Crystal, Space group, Method, Remark, Result
SrAu2ZnGa2, P-3m1, DFT (r2SCAN), -, interband ε2 (3 eV) 14; interband ε2 (5 eV) 4.2
CaGdO₄B, #62, DFT (r2SCAN), -, nearest neighbours (B–O) 1.38 Å; nearest neighbours (Ca–O) 2.22 Å; nearest neighbours (Gd–O) 2.23 Å
Zr₆CO, #155, DFT (r2SCAN), -, states at the Fermi level 0.87 per eV per atom
Zn₂PtPd, #123, DFT (r2SCAN), -, plasma frequency 6.96 eV; rms Fermi velocity 11.9 ×10⁵ m/s; resistivity times mean free path 12.5 ×10⁻¹⁶ Ω m²; lowest plasma frequency 5.98 eV; highest plasma frequency 8.59 eV; resistivity times mean free path along best axis 8.20 ×10⁻¹⁶ Ω m²
Al₃Ru₄B₂, #123, DFT (r2SCAN), -, nearest neighbours (Ru–B) 2.14 Å; nearest neighbours (Al–B) 2.33 Å; nearest neighbours (Ru–Al) 2.54 Å
C₁₅H₁₇NO₅S₂, #4, r2SCAN+rVV10, -, electron mass (along b) 4.3 m_e
RuVB₂, #26, DFT (r2SCAN), -, bulk modulus 280 GPa
PrTbNBr3, C2/m, r2SCAN+rVV10, 4f levels left out, energy above hull 20 meV/atom; density 5.66 g/cm³
IrNaIO₆, #149, DFT (r2SCAN), -, volume 13 Å³/atom
Ga₂Zn₃Sc₃, #63, DFT (r2SCAN), -, "electrons per atom (filled shells, Ga 4p) 3.2; band centre from the Fermi level (filled shells, Ga 4p) -2.65 eV"
Y2NiIrAl, Imm2, DFT (r2SCAN), -, energy of formation -0.8 eV/atom
Fr3MnH6, Fm-3m, DFT (r2SCAN), -, permittivity at 633 nm (ε1) 2.6; permittivity at 633 nm (ε2) 0.58
YbAl3, Pm-3m, DFT (r2SCAN), -, colour CIELAB (L*) 83; colour CIELAB (a*) 0.00; colour CIELAB (b*) -3; colour CIELAB (C*) 3
Ga₃Zn₃Sc₂, #47, DFT (r2SCAN), -, plasma frequency 5.58 eV; rms Fermi velocity 7.14 ×10⁵ m/s; resistivity times mean free path 12.2 ×10⁻¹⁶ Ω m²; lowest plasma frequency 5.42 eV; highest plasma frequency 5.66 eV; resistivity times mean free path along best axis 11.5 ×10⁻¹⁶ Ω m²
YPm₂Cs₃S₆, #12, r2SCAN+rVV10, 4f levels left out, energy above hull 5 meV/atom; density 4.50 g/cm³
HfTa2Ga2, P4/mbm, DFT (r2SCAN), -, nearest neighbours (Ga–Ga) 2.48 Å; nearest neighbours (Ta–Ga) 2.65 Å; nearest neighbours (Hf–Ga) 2.78 Å